Crystal  Space group  System  Theory  Result  experiment
Li2CuHfO4  C2/m  -  r²SCAN  maximum local moment m_max 0.60 μB; Js 0.00 T; ferromagnetic stabilization energy relative to the lowest competing magnetic order -58.5 meV per magnetic atom  -
LiLaSnP₂  P2₁/m, no. 11  -  r²SCAN  energy above the lowest-energy combination of other phases 126 meV per atom; cohesive energy 3.96 eV per atom; electronic DOS g(EF) 0.02 per eV per atom  -
K2MnO4  Cmcm  -  r²SCAN+U  ΔHf -1.7 eV per atom  K2MnO4 (orthorhombic, Pnma): formation enthalpy = -1180 kJ/mol
BaNiC₂  P6̄m2, no. 187  -  r²SCAN+rVV10  V/N 25 Å³ per atom  -
Li3Al3Te2O12  R3  -  HSE  calculated bandgap 4.2 eV  -
Rb₂CeCl₆  Fm3̄m, no. 225  -  GGA-PBE  calculated bandgap 1.7 eV  -
LiCuMn₃O₁₂  P1, no. 1  -  GGA-PBE  ρ 2.36 g/cc; energy above the lowest-energy combination of other phases -12 meV per atom; cohesive energy 4.40 eV per atom  -
Cu₃AsSe₄  I4̄2m, no. 121  -  r²SCAN+rVV10  B0 72 GPa  -
(SeCl₃)(SO₃Cl)  P3̄, no. 147  -  r²SCAN+D4  calculated bandgap 2.4 eV  -
Ti₃HgO  Pm3̄m, no. 221  -  GGA-PBEsol  V/N 14 Å³ per atom  -
Ba₂EuMoO₆  Fm3̄m, no. 225  -  r²SCAN  maximum local moment m_max 6.27 μB; Js 0.53 T; ferromagnetic stabilization energy relative to the lowest competing magnetic order 30 meV per magnetic atom  -
Ac₃AgSnS₇  P2₁, no. 4  -  HSE  calculated bandgap 2.0 eV  -
RbRu₂O₅(OH)  Cm, no. 8  double counting: following, kelvin: 600  PBEsol+DMFT at 600 K, paramagnetic  calculated paramagnetic-phase band gap from dynamical mean-field theory 0.0 eV; max. long-lived local moment mz (DMFT, PM phase) 0.8 μB; maximum DMFT instantaneous local moment √⟨m_z²⟩ 1.84 μB  -
tavorite-type lithium iron fluorosulfate  -  -  r²SCAN+U  net magnetic moment μ 0.0 μB/atom  -
Fe₄Pt₃Au  P4/mmm, no. 123  -  GGA-PBE  net magnetic moment μ 1.6 μB/atom  -
Na₂BeC₄  I4̄2d, no. 122  -  GGA-PBEsol  ΔHf 0.3 eV per atom  -